DFT results

a-In-Ga-Zn-O (In:Ga:Zn = 2:1:3) containing an H_i defect, structure 7, 162 atoms per cell | HSE06 + transition-state theory with r2SCAN prefactors (remark: a learned potential made the glass; the activation energy is too high, to judge by measurements) | log10(D [cm²/s]) (q = +1, T = 100 °C): -17.2 | log10(D [cm²/s]) (q = +1, T = 200 °C): -14.0 | log10(D [cm²/s]) (q = +1, T = 300 °C): -11.9
an O vacancy in amorphous In-Ga-Zn oxide (In:Ga:Zn = 5:1:6), 162-atom sample no. 2 | HSE06 + transition-state theory with r2SCAN prefactors (remark: a learned potential made the glass; not checked against measurements; corrected for the glass's own relaxation) | base-10 logarithm of the defect diffusivity in cm²/s at 200 °C, Fermi energy at the conduction band edge, with trapping at charge 0: -16.0
interstitial H in amorphous In-Ga-Zn oxide (In:Ga:Zn = 10:1:1), 177-atom sample no. 4 | HISS + transition-state theory with r2SCAN prefactors (remark: a learned potential made the glass; the activation energy is too high, to judge by measurements) | log10(D [cm²/s]) (q = +1, T = 100 °C): -22.3 | log10(D [cm²/s]) (q = +1, T = 200 °C): -18.2 | log10(D [cm²/s]) (q = +1, T = 300 °C): -15.4
interstitial H in non-crystalline In-Zn oxide of metal ratio In:Zn = 2:1, structure 8, 168 atoms per cell | r2SCAN + transition-state theory (remark: a learned potential made the glass; the activation energy is too high, to judge by measurements; corrected for the glass's own relaxation) | log10(D [cm²/s]) (q = +1, T = 100 °C): -17.1 | log10(D [cm²/s]) (q = +1, T = 200 °C): -13.7 | log10(D [cm²/s]) (q = +1, T = 300 °C): -11.5 | log10(D [cm²/s]) (q = +1, T = 400 °C): -9.9
hydrogen interstitial (H_i) in low-density amorphous InGaZnO4, density 5.24 g/cc, structure 2, 168 atoms per cell | r2SCAN + transition-state theory (remark: a learned potential made the glass; the activation energy is too high, to judge by measurements) | base-10 logarithm of the defect diffusivity in cm²/s at 100 °C, Fermi energy at the conduction band edge, with trapping at charge -1: -14.2 | base-10 logarithm of the defect diffusivity in cm²/s at 200 °C, Fermi energy at the conduction band edge, with trapping at charge -1: -11.8 | base-10 logarithm of the defect diffusivity in cm²/s at 300 °C, Fermi energy at the conduction band edge, with trapping at charge -1: -10.3 | base-10 logarithm of the defect diffusivity in cm²/s at 400 °C, Fermi energy at the conduction band edge, with trapping at charge -1: -9.2
H interstitial defect in amorphous Ga2O3, structure 5, 180 atoms per cell | HISS + transition-state theory with r2SCAN prefactors (remark: a learned potential made the glass; the activation energy is too high, to judge by measurements) | log10(D [cm²/s]) (q = +1, T = 100 °C): -19.5 | log10(D [cm²/s]) (q = +1, T = 200 °C): -15.7 | log10(D [cm²/s]) (q = +1, T = 300 °C): -13.2 | log10(D [cm²/s]) (q = +1, T = 400 °C): -11.5
oxygen vacancy in amorphous Ga–Zn–O (Ga:Zn = 1:2), structure 7, 156 atoms per cell | HISS + transition-state theory with r2SCAN prefactors (remark: a learned potential made the glass; not checked against measurements; corrected for the glass's own relaxation) | base-10 logarithm of the defect diffusivity in cm²/s at 100 °C, Fermi energy at the conduction band edge, with trapping at charge 0: -31.5
interstitial H in non-crystalline Ga-Zn oxide of metal ratio Ga:Zn = 1:1, structure 8, 162 atoms per cell | HSE06 (relaxed in HSE06) + transition-state theory with r2SCAN prefactors (remark: a learned potential made the glass; the activation energy is too high, to judge by measurements) | base-10 logarithm of the defect diffusivity in cm²/s at 100 °C, Fermi energy at the conduction band edge, with trapping at charge -1: -15.6
interstitial H in amorphous In-Si-Zn oxide (In:Si:Zn = 3:1:2), 145-atom sample no. 6 | HSE06 (relaxed in HSE06) + transition-state theory with r2SCAN prefactors (remark: a learned potential made the glass; the activation energy is too high, to judge by measurements on In-Ga-Zn oxides) | base-10 logarithm of the defect diffusivity in cm²/s at 100 °C, Fermi energy at the conduction band edge, with trapping at charge -1: -16.1 | base-10 logarithm of the defect diffusivity in cm²/s at 200 °C, Fermi energy at the conduction band edge, with trapping at charge -1: -13.1 | base-10 logarithm of the defect diffusivity in cm²/s at 300 °C, Fermi energy at the conduction band edge, with trapping at charge -1: -11.1 | base-10 logarithm of the defect diffusivity in cm²/s at 400 °C, Fermi energy at the conduction band edge, with trapping at charge -1: -9.8
interstitial H in non-crystalline In-Ga oxide of metal ratio In:Ga = 1:1, structure 5, 180 atoms per cell | r2SCAN + transition-state theory (remark: a learned potential made the glass; the activation energy is too high, to judge by measurements) | log10(D [cm²/s]) (q = +1, T = 100 °C): -16.0 | log10(D [cm²/s]) (q = +1, T = 200 °C): -13.0 | log10(D [cm²/s]) (q = +1, T = 300 °C): -11.0 | log10(D [cm²/s]) (q = +1, T = 400 °C): -9.6
a-In-Ga-Zn-O (In:Ga:Zn = 1:2:1) containing an H_i defect, structure 3, 171 atoms per cell | r2SCAN + transition-state theory (remark: a learned potential made the glass; the activation energy is too high, to judge by measurements) | log10(D [cm²/s]) (q = +1, T = 100 °C): -17.8
interstitial H in amorphous In2O3 (in cells of 150 atoms), structure 1, 150 atoms per cell | HISS + transition-state theory with r2SCAN prefactors (remark: a learned potential made the glass; the activation energy is too high, to judge by measurements on In-Ga-Zn oxides) | log10(D [cm²/s]) (q = +1, T = 100 °C): -18.1 | log10(D [cm²/s]) (q = +1, T = 200 °C): -14.5 | log10(D [cm²/s]) (q = +1, T = 300 °C): -12.1 | log10(D [cm²/s]) (q = +1, T = 400 °C): -10.5